First-principles data

formula & symmetry & system & functional & remark & result \\
\hline
the gas-phase dissociation Ni(vtms)(CO)3⁻ (rearranged) → Ni(CO)3⁻ + SiMe3(vinyl) & - & vtms: vinyltrimethylsilane & ωB97M-V//ωB97X-D3(BJ) & not checked against measurements; the double hybrid and the other functionals disagree & dissociation energy D_0 -0.04 eV \\
gas-phase ligand-exchange reaction Sn(CH₃)Cl + Al(CH₃)₃ → Sn(CH₃)₂ + Al(CH₃)₂Cl & - & - & ωB97X-D3(BJ) & - & 298 K reaction entropy at 1 bar 1.9 J/(mol K); zero-point energy correction to the reaction enthalpy 1.5 kJ mol⁻¹ \\
SiHF* → SiF* + H* on the Si-terminated Mo₅Si₃(110) surface & - & - & harmonic transition-state theory on r2SCAN+rVV10//rev-vdW-DF2 & the same calculation in rev-vdW-DF2 missed its lab check on barriers; the barrier may be too low, as DFT didn't follow the whole path & log10 of the rate constant of the forward reaction in s⁻¹ at 200 °C 8.0; log10 of the rate constant of the forward reaction in s⁻¹ at 300 °C 8.8; log10 of the rate constant of the forward reaction in s⁻¹ at 400 °C 9.3; log10 of the reverse reaction rate per site in s⁻¹ at unit coverages and 300 °C 6.7 \\
Sn substituting for W in amorphous W₆₄B₂₀N₁₆ & - & averaged over the different sites & r²SCAN & not checked against measurements; a learned potential made the glass; only 2 sites gave a value; sites were chosen for an easy hop of the host's atom & Eb(solute–V_W), neighbouring pair, positive for attraction 0.89 eV; vacancy-mediated migration barrier into an adjacent W vacancy 0.17 eV; excess activation energy of vacancy-mediated hopping over W's own (hop barrier difference less vacancy binding) -1.61 eV \\
rutile GeO₂ & P4₂/mnm & Hg incorporated on the Ge sublattice, charge 0, spin 1, about D2h symmetry, nucleus: O with 2 Ge at 1.84 Å and 1 Hg at 2.06 Å, 2.06 Å from the atom with the most spin, mean of 2 alike & HSE06 & - & atomic p spin population ρp (PAW sphere) 0.168 electrons \\
bare Cu(100) substrate & - & ordered monolayer of the thiol C7H8S (R-SH → RS* + ½ H2, R = benzyl), 4.51 molecules per square nanometre, with 2 in the computational cell & rev-vdW-DF2 & this kind of calculation missed its lab check; without the metal adatoms that real thiolates bind & d_SAM (top uncoated-surface atom to top adsorbate atom, excl. H) 6.5 angstrom \\
a-InGaZnO₄ obtained at a quenching rate of 270 K ps⁻¹ & - & Ga atom (bonded to 5 O; 3.06 Å from the defect) at an O vacancy with one H 2.7 Å away (charge -1; as H on metal; the missing O was bonded to 1 In, 1 Ga and 1 Zn; the metals nearest to the vacant site are In at 1.3 Å, Ga at 1.6 Å, Zn at 2.7 Å, In at 3.1 Å and Ga at 3.4 Å) & r²SCAN & such values missed their lab check; a learned potential made the glass; metals trap two of the electrons, and in HSE06 such forms are almost never as stable as charge +1 & C_Q(⁷¹Ga) -14.2 MHz; asymmetry parameter η of the electric field gradient tensor 0.57 \\
α-cristobalite SiO₂(101) surface with 4.9 single silanol groups per nm² & - & W atom (in F4HO2W; bonded to 4 F and O, and to O of the surface) of the adsorbed product of the step O-WF5* + H2O2 → O-WF4(OOH)* + HF (earlier: WF6 binds at O-H and loses F as HF), surface coverage 0.61 nm⁻² & r2SCAN ΔSCF on r2SCAN+rVV10 geometries & its lab check passed, but had no case like this; its calibration, in a metal, may not carry over; the product may have lower forms; less sure, as electrons probably drifted into a level that the hole pulls down; functionals disagree widely; less sure for a transition metal in a compound & W 4f7/2 core-level binding energy (CLBE, from the surface's pre-adsorption vacuum level, aligned to one measured peak) 42.88 eV \\
substitutional Ti (Si site) at the (111) twin boundary of NiSi in the MnP structure & - & 0.88 solute atoms/nm² & r²SCAN & - & shortest Ti-Ni contact 2.38 angstrom; shortest Ti-Si contact 2.71 angstrom; change in grain boundary normal expansion with respect to the clean boundary 0.02 angstrom \\
free-standing (100) slab of tetragonal (P42/nmc) Hf₀.₅Zr₀.₅O₂ with 8 cation layers & - & Miller indices referred to a 3.6 × 3.6 × 5.2 Å cell, alternating Hf and Zr planes, 1 O replaced by NH per 37 Å² cell on each surface & HSE06 on r2SCAN+rVV10 geometries & not checked against measurements; the bare film is only metastable; it may have no barrier to the lower form; only metastable & substitution energy relative to the clean slab, per O replaced by NH, with NH₃ as reactant and H₂O as by-product (negative if exothermic) 0.748 eV \\
amorphous In-Ga oxide (In:Ga = 1:5) & - & O atom (bonded to 3 Ga; 3.23 Å from the defect) at an O vacancy (charge 0; the missing O was bonded to 3 Ga; nearest metals Ga at 1.4 Å, Ga at 1.6 Å, Ga at 2.8 Å, Ga at 3.2 Å and Ga at 3.4 Å) & r²SCAN & not checked against measurements; a learned potential made the glass; with the core hole its sign may differ & initial-state oxygen 1s core-electron binding energy minus its mean value in the film without defects -0.11 eV; defect-induced initial-state shift in the O 1s binding energy of the same atom 0.05 eV \\
SiO₂ on polar Al₀.₂₅Ga₀.₇₅N surfaces & - & Al atom (bonded to 4 N at 1.80 to 1.91 Å; 1.8 Å from the defect's centre; 1.4 Å into the Al0.25Ga0.75N from the interface at the N face (000-1) of Al0.25Ga0.75N) at an N dangling bond (backed by two Al and one Ga) (charge -1; 1.1 Å into the Al0.25Ga0.75N from the interface at the N face (000-1) of Al0.25Ga0.75N) in a stack & PBEsol ΔSCF on HSE06 geometries & atoms' shifts narrowly missed their lab check; one small model of the interface; the frozen core made Al's shifts 12% off in test molecules & Al 2p core-level shift (CLS) referenced to the same atom in the defect-free cell -1.00 eV; initial-state component of the Al 2p CLS vs. the same atom in the defect-free cell -0.98 eV; final-state contribution to the Al 2p core-level shift relative to the same atom without the defect -0.02 eV \\